DFT results

The reaction O-H* + WF6 → O-WF5* + HF (first ligand exchange) on GaN(0001):OH/H2O (3:1 over the surface Ga atoms) (1.05 nm² supercell) was studied in ωB97M-V//r2SCAN+rVV10 (remark: not checked against measurements; other bonds change too; the polar slab has an unscreened field), where its energy of adsorption before reaction, with negative values for bound states equals -1.56 eV, its E_rxn (separated products vs. separated reactants) equals -0.77 eV, its energy change from separated reactants to products still adsorbed on the surface equals -1.11 eV and its energy cost of desorbing the gaseous product from the surface equals 0.34 eV.

Within LAK on r2SCAN geometries, an O atom (bonded to 3 In; 2.85 Å from the defect) at an O vacancy (charge 0; the missing O was bonded to 2 In and 2 Ga; nearest metals In at 1.8 Å, Ga at 1.8 Å, In at 2.1 Å, Ga at 2.3 Å and Ga at 3.7 Å) in non-crystalline In-Ga oxide of metal composition In:Ga = 2:1 (remark: such values missed their lab check; a learned potential made the glass) is found to have a ¹⁷O NMR quadrupolar coupling parameter C_Q of 4.62 MHz.

An N atom (in C4H12HfN2; bonded to 2 C and Hf, and to Ti of the surface) of the adsorbed product of the step Hf(NMe2)3* → Hf(NMe2)2* + NMe2* (earlier: Hf(NMe2)4 dissociates at its bond to NMe2) on bare TiN(100) (coverage 0.86 per nm²) was studied in RPBE ΔSCF on r2SCAN+rVV10 geometries (remark: not checked against measurements; the program warned about the relaxation's electronic state; the product may have lower forms), where its BE(N 1s) + Φ(adsorbate-free surface) − BE(N 1s, N bonded to 2 C and Hf in Hf(NMe2)4 gas) equals -1.38 eV.

A Ga atom (bonded to 5 O at 1.81 to 2.02 Å) in non-crystalline Ga-Zn oxide of metal composition Ga:Zn = 1:1 (pristine, quenched model 3) was studied in DFT-r2SCAN (remark: such values missed their lab check; a learned potential made the glass), where its quadrupole interaction constant C_Q of the ⁷¹Ga nucleus equals -16.0 MHz and its EFG asymmetry parameter η equals 0.55.

Vanadium (V, which isn't a vacancy) on Hf's site in HfSiO4 in I41/amd (charge 0, spin 1/2, about D2d symmetry, nucleus: O with 1 Si at 1.62 Å and 2 Hf at 2.12 to 2.26 Å, 4.04 Å from the atom with the most spin, mean of 8 alike) was studied in PBEsol on HSE06 geometries (remark: the sign means little, as η is near 1), where its ¹⁷O NQCC equals -2.56 MHz.

Within DD-PBE0 on HSE06 geometries, the Nb(Si) defect in β-Si3N4 (charge -1, spin 1, about Cs symmetry, nucleus: Si with 4 N at 1.69 to 1.75 Å, 3.34 Å from the atom with the most spin, mean of 2 alike) (remark: the isotropic part lacks core polarization) is found to have an isotropic HFCC of ²⁹Si of -18.8 MHz and an anisotropic part b of the silicon-29 hyperfine interaction (where A∥ = a + 2b) of -0.81 MHz.

a Nb monomer at a close-packed step on Cu(100) was studied in transition-state theory on r2SCAN+rVV10 (remark: this method missed its lab check on barriers; the adatom is metastable, as it's lower once it enters or rearranges the surface; functionals disagree on its spin), where its Γ_edge per path for hops along the step foot at 25 °C equals 1.8e+07 s⁻¹, its Γ_edge per path for hops along the step foot at 100 °C equals 1.9e+08 s⁻¹, its Γ_edge per path for hops along the step foot at 250 °C equals 2.9e+09 s⁻¹ and its Γ_edge per path for hops along the step foot at 400 °C equals 1.3e+10 s⁻¹.

Within HSE06 ΔSCF on r2SCAN+rVV10 geometries, a C atom (in C5H7O2; bonded to H and 2 C) of reacted acetylacetone (enol) (split into C5H7O2 (on In) and H (on O)) on fluorinated bixbyite In2O3(111) slab with 3.4 bridge-site F atoms per nm² of surface (adsorbate coverage of 0.56 per nm²) (remark: not checked against measurements; other products may be lower) is found to have a C 1s core-electron binding energy shift (ΔCEBE) from the C whose bonded neighbours are H and 2 C in gas-phase H(acac) of -0.61 eV.

Within r2SCAN+rVV10 on rescaled r2SCAN geometries, the Br(i) defect in RhSi in Pnma, no. 62 (Br at its most stable position, relative to Br2 gas) (remark: not checked against measurements; the lowest interstitial has a host atom off its site, which may take a high barrier to reach; the small cell strains the interstitial, raising its energy) is found to have a solution energy without ZPE correction of 5.48 eV and a ZPE-corrected solution energy (ZPE from r2SCAN) of 5.50 eV.

A C atom (in a molecule with no bond to the surface; bonded to 2 H and 2 C) of intact adsorbed Si(nPr)(OMe)3 on α-cristobalite SiO2(101) with 2.4 OSiMe3 and 2.4 OH per nm² (coverage 0.61 per nm²) was studied in r2SCAN ΔSCF on r2SCAN+rVV10 geometries (remark: not checked against measurements; one of several forms of this termination), where its core-level C 1s binding-energy shift (relative to C bonded to 2 H and 2 C in gaseous Si(nPr)(OMe)3) equals -0.35 eV, its initial-state part of the C 1s shift (relative to C bonded to 2 H and 2 C in gaseous Si(nPr)(OMe)3) equals 0.32 eV and its final-state (screening) part of the C 1s shift (relative to C bonded to 2 H and 2 C in gaseous Si(nPr)(OMe)3) equals -0.67 eV.

Within r2SCAN+rVV10//rev-vdW-DF2, the reaction Hf(MeCp)2* → Hf(MeCp)* + (MeCp)* on Hf/N-terminated HfN(100) (remark: the same calculation in rev-vdW-DF2 missed its lab check; only an estimate, as no saddle converged) is found to have an activation energy (E_a) relative to the adsorbed reactant state of 0.57 eV.

The band of the antisymmetric N-C stretch of CH3 bonded to N (mixed with the rock of CH3 bonded to N; the higher in wavenumber of 2 such; 3 modes per cell) at the reacting site after the step Hf(NMe2)4 → Hf(NMe2)3* + NMe2* on bare Ir(111) surface (1.0 nm² surface cell) was studied in rev-vdW-DF2 (remark: not checked against measurements; the product may have lower forms), where its infrared band strength per cell for out-of-plane polarisation equals 5.8 km/mol.